Computed values

VRhH (P4/mmm); r2SCAN; intraband plasma frequency 5.48 eV; vF,rms 5.22 ×10⁵ m/s; figure of merit ρ0λ 9.10 ×10⁻¹⁶ Ω m²; smallest principal plasma frequency 5.10 eV; ωp,max 6.17 eV; product of bulk resistivity and mean free path (ρ0λ) along the optimal axis 8.22 ×10⁻¹⁶ Ω m²
Tb2Ir3Ge5 (Ibam); r2SCAN; Tb 5d orbital occupancy per atom 2.2; Tb 5d-band center vs. EF (occupied states) -2.96 eV; Ir 5d orbital occupancy per atom 8.1; Ir 5d-band center vs. EF (occupied states) -3.36 eV; Ge 4s orbital occupancy per atom 1.4; Ge 4s-band center vs. EF (occupied states) -9.40 eV
Ca2NiAuN (P4/mmm); r2SCAN; rigidity modulus 43.9 GPa; modulus of elasticity 112 GPa; Poisson ratio 0.28; density ρ 6.50 g/cm^3; inverse volume compressibility 81.0 GPa; universal anisotropy index A^U 0.85
NdPtAl (Pnma); r2SCAN; ε′(633 nm) -2.4; ε2 at 633 nm 16
Sr2Pd5Zn5 (Pmmm); r2SCAN; Pd 4d orbital occupancy per atom 9.6; Pd 4d-band center vs. EF (occupied states) -3.00 eV; Zn 3d orbital occupancy per atom 10; Zn 3d-band center vs. EF (occupied states) -7.46 eV
CoMn2O4 (I41/amd); r2SCAN; mean combined spin moment of each Co atom and the polarization it induces 2.91 μB; mean combined spin moment of each Mn atom and the polarization it induces 3.9 μB
LaErTe3 (Cmcm); r²SCAN+rVV10; main component Vzz of the EFG tensor at La -5.99 ×10²¹ V/m²; (Vxx − Vyy)/Vzz at the La site 0.54; absolute value of the nuclear quadrupole coupling constant of lanthanum 29.8 MHz; highest pure quadrupole resonance frequency of lanthanum 6.20 MHz
Tl2MnPdBr6 (C2/m); r²SCAN + SOC; MAE per unit volume 0.040 MJ/m³; magnetic anisotropy energy (MAE) 0.071 meV per magnetic atom